Simulation summary

| formula | symmetry | functional | remark | result |
|---|---|---|---|---|
| LaYMn4Ge4 | P4/mmm | r²SCAN | - | Bader volume averaged over La sites 22.1 Å³; Bader volume averaged over Y sites 16.4 Å³; Bader volume averaged over Mn sites 14.4 Å³; Bader volume averaged over Ge sites 23.2 Å³ |
| Na2SrV2O7 | #155 | r²SCAN | - | atomic volume 18 Å^3/atom |
| C5H9N2O8Yb | C2221 | r2SCAN+rVV10 | - | shear modulus G 15.4 GPa; Young's modulus 41.8 GPa; Poisson's ratio (μ) 0.35; density 2.66 g/cm³; bulk modulus 44.4 GPa; universal anisotropic index 1.1 |
| ScTiCoRh | #99 | r²SCAN | - | ε′(633 nm) 6.4; Im(ε) at 633 nm 17 |
| WFeP | P21/m | r²SCAN | - | W 5d orbital occupancy per atom 5.2; centre of gravity of the occupied W 5d states with respect to the Fermi energy -3.52 eV; Fe 3d orbital occupancy per atom 7.0; centre of gravity of the occupied Fe 3d states with respect to the Fermi energy -2.17 eV; P 3p orbital occupancy per atom 3.5; centre of gravity of the occupied P 3p states with respect to the Fermi energy -6.15 eV |
| ZnAlON | #29 | r²SCAN | - | effective mass of electrons 0.29 mₑ |
| NiMn5(PO4)6 | #146 | r2SCAN+U | - | Bader volume averaged over Ni sites 8.5 Å³; Bader volume averaged over Mn sites 8.5 Å³; Bader volume averaged over P sites 2.8 Å³; Bader volume averaged over O sites 14.7 Å³ |
| LaRh2Ge | #63 | r²SCAN | metallic, and in good metals electrons carry most of the heat | K/G 3.21; compressional wave velocity 4.62 km s⁻¹; vt 2.17 km s⁻¹; mean sound velocity vm 2.44 km s⁻¹; characteristic Debye temperature Θ 269 K; minimum lattice thermal conductivity κ_min 0.69 W/(m K) |
| Sc2AgAuSn2 | Pm | r²SCAN | - | ΔEf -0.7 eV atom⁻¹ |
| SrIrCuAl5 | Imm2 | r²SCAN | - | elastic stiffness C44 50.0 GPa; elastic stiffness C55 55.3 GPa; elastic stiffness C66 72.4 GPa |
| SnP2 | #205 | r²SCAN | - | lightness in the CIE L*a*b* color space 75; a* (CIELAB colour) 1; color parameter b* -1; C*ab 1 |
| KIn2GaBr4 | #10 | r2SCAN+rVV10 | - | atomic volume 34 Å^3/atom |
| La2NiCu3 | #25 | r²SCAN | - | atomic volume 20 Å^3/atom |
| Ba2SrAlGe2 | #72 | r²SCAN | - | net magnetization 0.2 μB/atom |
| Ca2MgPd4Si3 | P-4m2 | r²SCAN | - | imaginary part of the interband dielectric function at 3 eV 6.0; imaginary part of the interband dielectric function at 5 eV 5.2 |
| YPdAl2 | #63 | r²SCAN | - | EFG tensor eigenvalue Vzz for Al 1.96 ×10²¹ V/m²; asymmetry parameter of the electric field gradient at Al 0.23; Al quadrupolar coupling constant CQ (absolute value) 6.94 MHz; Al NQR frequency ν_NQR (highest line) 2.06 MHz |